Computed values

gas-phase dissociation SnMe2Et⁻ → SnMeEt + CH3⁻ / ωB97M-V//ωB97X-D3(BJ) (remark: not checked against measurements) / dissociation energy at 0 K 3.21 eV
gas-phase dissociation SiCpF⁻ (rearranged) → SiF + Cp⁻ / ωB97M-V//ωB97X-D3(BJ) (remark: not checked against measurements; the ion is at best metastable) / dissociation energy at 0 K 1.54 eV
gas-phase dissociation Mg(iPr)Cl⁺ → MgCl⁺ + iPr / ωB97M-V//ωB97X-D3(BJ) (remark: not checked against measurements) / dissociation energy at 0 K 1.83 eV
gas-phase dissociation Si(NMe2)(OMe)2⁻ → Si(OMe)2 + NMe2⁻ / ωB97M-V//ωB97X-D3(BJ) (remark: not checked against measurements) / dissociation energy at 0 K 2.68 eV
fragmentation pathway [ScCl2]⁺ → ScCl + [Cl]⁺ (gas phase) / ωB97M-V//ωB97X-D3(BJ) (remark: not checked against measurements; a ground state's spin is unsure; spin-contaminated) / dissociation energy at 0 K 10.78 eV
the gas-phase dissociation SnMe(OH)2⁺ → SnMe(OH) + OH⁺ / ωB97M-V//ωB97X-D3(BJ) (remark: not checked against measurements) / dissociation energy at 0 K 8.17 eV
the gas-phase dissociation AlMe2(GeH3)⁺ → AlMe(GeH3) + CH3⁺ / ωB97M-V//ωB97X-D3(BJ) (remark: not checked against measurements) / dissociation energy at 0 K 4.99 eV
the gas-phase dissociation SeO2Cl⁺ (rearranged) → SeOCl⁺ + O / ωB97M-V//ωB97X-D3(BJ) (remark: not checked against measurements) / dissociation energy at 0 K 2.28 eV
the gas-phase dissociation CrOBr⁺ → CrO⁺ + Br / ωB97M-V//ωB97X-D3(BJ) (remark: not checked against measurements; a ground state's spin is unsure) / dissociation energy at 0 K 2.47 eV
breakup of the free negative ion B2Cl4⁻ into BCl2BCl⁻ and Cl fragments, parent molecule: diboron tetrachloride / ωB97M-V//ωB97X-D3(BJ) (remark: not checked against measurements; a ground state's spin is unsure) / dissociation energy at 0 K 5.07 eV
breakup of the free negative ion GeF3Cl⁻ into GeF3⁻ and Cl fragments / ωB97M-V//ωB97X-D3(BJ) (remark: not checked against measurements) / dissociation energy at 0 K 1.88 eV
gas-phase dissociation Zn(MeCp)2⁻ (rearranged) → Zn(MeCp) + MeCp⁻ / ωB97M-V//ωB97X-D3(BJ) (remark: not checked against measurements) / dissociation energy at 0 K 1.26 eV
gas-phase dissociation Ru(Me-amd)2(CO)2⁺ → Ru(Me-amd)(CO)2 + Me-amd⁺ (rearranged), Me-amd: N,N'-dimethylacetamidinato / ωB97M-V//ωB97X-D3(BJ) (remark: not checked against measurements) / dissociation energy at 0 K 4.51 eV
gas-phase dissociation CF2=CFCH=CH2⁻ → CF2CFCHCH + H⁻, parent molecule: 1,1,2-trifluoro-1,3-butadiene / ωB97M-V//ωB97X-D3(BJ) (remark: not checked against measurements) / dissociation energy at 0 K 4.09 eV
the gas-phase dissociation CF3CHFCHF2⁻ (much stretched) → CHF2CHCF3⁻ + F, parent molecule: 1,1,1,2,3,3-hexafluoropropane / ωB97M-V//ωB97X-D3(BJ) (remark: not checked against measurements) / dissociation energy at 0 K 2.32 eV
reaction SeH(NH2)⁺(g) → SeH⁺(g) + NH2(g) / ωB97M-V//ωB97X-D3(BJ) (remark: not checked against measurements) / dissociation energy at 0 K 3.72 eV
gas-phase dissociation Mg(NMe2)⁻ → Mg + NMe2⁻ / ωB97M-V//ωB97X-D3(BJ) (remark: not checked against measurements) / dissociation energy at 0 K 1.79 eV
breakup of the free negative ion SiCl2BrI⁻ into SiClBrI⁻ and Cl fragments / ωB97M-V//ωB97X-D3(BJ) (remark: not checked against measurements) / dissociation energy at 0 K 2.65 eV
fragmentation pathway [MgBr(NH2)]⁺ → Mg(NH2) + [Br]⁺ (gas phase) / ωB97M-V//ωB97X-D3(BJ) (remark: not checked against measurements) / dissociation energy at 0 K 7.04 eV
breakup of the free OsF⁺ molecular ion into atomic osmium and F⁺ / ωB97M-V//ωB97X-D3(BJ) (remark: not checked against measurements; includes a large, rough spin-orbit shift) / dissociation energy at 0 K 12.88 eV
the gas-phase dissociation SrI⁻ → Sr + I⁻ / ωB97M-V//ωB97X-D3(BJ) (remark: not checked against measurements) / dissociation energy at 0 K 1.09 eV
gas-phase reaction As(NH2)⁻ → As + NH2⁻ / ωB97M-V//ωB97X-D3(BJ) (remark: not checked against measurements) / dissociation energy at 0 K 2.68 eV
the gas-phase dissociation Br2⁻ → Br⁻ + Br, parent molecule: bromine / ωB97M-V//ωB97X-D3(BJ) (remark: not checked against measurements) / dissociation energy at 0 K 1.17 eV
the gas-phase dissociation YCl3⁺ → YCl2⁺ + Cl / ωB97M-V//ωB97X-D3(BJ) (remark: not checked against measurements) / dissociation energy at 0 K 1.30 eV
SiF2I⁺ + Cl dissociation pathway of isolated SiF2ClI⁺ / ωB97M-V//ωB97X-D3(BJ) (remark: not checked against measurements) / dissociation energy at 0 K 2.85 eV
anion dissociation (PtCl2⁻ → PtCl + Cl⁻, gas phase) / ωB97M-V//ωB97X-D3(BJ) (remark: not checked against measurements) / dissociation energy at 0 K 3.37 eV
gas-phase dissociation AlBr3(NHMe2)⁺ → AlBr3⁺ + HNMe2 / ωB97M-V//ωB97X-D3(BJ) (remark: not checked against measurements) / dissociation energy at 0 K 2.94 eV
MoF2⁺ + H dissociation pathway of isolated MoHF2⁺ / ωB97M-V//ωB97X-D3(BJ) (remark: not checked against measurements) / dissociation energy at 0 K 2.35 eV
gas-phase dissociation In(O)H⁺ → InO⁺ (as loosely held pieces) + H / ωB97M-V//ωB97X-D3(BJ) (remark: not checked against measurements) / dissociation energy at 0 K 2.40 eV
gas-phase dissociation Rh(EtCp)(C2H4)⁺ → Rh(C2H4)⁺ + EtCp / ωB97M-V//ωB97X-D3(BJ) (remark: not checked against measurements) / dissociation energy at 0 K 3.75 eV
gas-phase dissociation MoCpF⁺ → MoF + Cp⁺ / ωB97M-V//ωB97X-D3(BJ) (remark: not checked against measurements) / dissociation energy at 0 K 5.64 eV
fragmentation pathway [OsF3]⁺ → OsF2 + [F]⁺ (gas phase) / ωB97M-V//ωB97X-D3(BJ) (remark: not checked against measurements) / dissociation energy at 0 K 11.49 eV